Task: estimate the r2SCAN+U result for GdCrO3 (space group Pnma) (at 300 K).
Answer: frequency below which heat is carried in 100 nm grains (50%) 78 cm-1 and frequency below which heat is carried in 100 nm grains (90%) 293 cm-1

Q: What does r2SCAN+U give for InNiCuF6 (space group P-31c)?
A: The mean on site force constant (Cu) is 47 N/m, the mean on site force constant (Ni) is 228 N/m, the mean on site force constant (In) is 312 N/m and the mean on site force constant (F) is 103 N/m.

Q: What does r2SCAN+rVV10 give for monoclinic caesium tetraiodocadmate (space group P2_1/m)?
A: The mean phonon frequency (Cs) is 47 cm-1, the mean phonon frequency (Cd) is 101 cm-1 and the mean phonon frequency (I) is 62 cm-1.

Q: What does r2SCAN+rVV10 give for Al2SbAs (space group I-42d) (remark: without LO-TO splitting)?
A: The top optical phonon is 369 cm⁻¹.

Task: estimate the r2SCAN with spin–orbit coupling result for PdBaTe (space group I4_1md) (remark: The undoped crystal's own electrons and holes change the coefficient by 10 μV/K or more up to 10¹⁸ per cm³ at 600 K and up to 10¹⁹ at 900 K, and the second set's often at heavier doping and lower temperature too. Those values hang on the gap, and on giving electrons and holes the same relaxation time. r2SCAN usually makes a gap too narrow. HSE06 gives these bands a gap of 1.08 eV).
Answer: undoped carriers of each sign (600 K) 3.3e+17 per cm³ and undoped carriers of each sign (900 K) 6.1e+18 per cm³

Q: What does r2SCAN+U give for nickel(II) metavanadate (space group C2/m) (temperature: 300 K)?
A: The cubic forces at classical thermal displacements percent of harmonic is 15, the four phonon percent of heat carrying phonons scattering is 9 and the tunnelling percent of conductivity is 9.

Q: What does r2SCAN give for In2O5P (space group P-1) (temperature: 600 K)?
A: The median free path (heat carriers) is 15 nm, the median speed (heat carriers) is 2.7 km/s and the median lifetime (heat carriers) is 5.2 ps.

Q: What does HSE06 with spin–orbit coupling give for holes in liberite (lithium beryllium silicate)?
A: The Seebeck coefficient at 300 K (doping 1e+18 per cm³) is 670 μV/K, the Seebeck coefficient at 300 K (doping 1e+19 per cm³) is 472 μV/K, the Seebeck coefficient at 300 K (doping 1e+20 per cm³) is 281 μV/K and the Seebeck coefficient at 300 K (doping 1e+21 per cm³) is 133 μV/K.